Calculated properties

Formula; Space group; System; Functional; Remark; Result
AgRh2Ru; P4/mmm; -; SCAN; -; cell volume per atom 14 Å³/atom
Ga3In3SSe5; Cm; +0.5% biaxial strain in the (001) plane; SevenNet-0+D3(BJ) (machine-learned potential); without LO-TO splitting; highest phonon wavenumber at q = 0 (without LO–TO splitting) 283 cm⁻¹
SnLiRbCl6; P312; -; GGA-PBEsol; doubtful; hole effective mass (harmonic mean over directions) 5.496 m₀
Bi2AgLa; P4/nmm; -; HSE; -; bulk modulus K 58 GPa